Calculated properties

## hexagonal aluminium monoselenide (space group P6₃/mmc, #194)
derived from AMSET without the carriers' screening of phonons (r2SCAN's bands fitted to HSE06's, with spin-orbit coupling), and from the phonons' Boltzmann equation (r2SCAN+rVV10) results
ZT_max (p-type, T = 300 K, calculated κ_ph): 0.0072

## tetragonal Be₂CuGaTe₄ (space group I4̄, #82), temperature: 300
derived from AMSET without the carriers' screening of phonons (r2SCAN's bands fitted to HSE06's, with spin-orbit coupling), and from the phonons' Boltzmann equation (r2SCAN+rVV10) results
ZT_max (p-type, T = 300 K, calculated κ_ph): 0.0215

## LiCuAl2Te4 (space group I-4)
derived from AMSET without the carriers' screening of phonons (r2SCAN's bands fitted to HSE06's, with spin-orbit coupling), and from the phonons' Boltzmann equation (r2SCAN+rVV10) results
ZT_max (p-type, T = 300 K, calculated κ_ph): 0.0376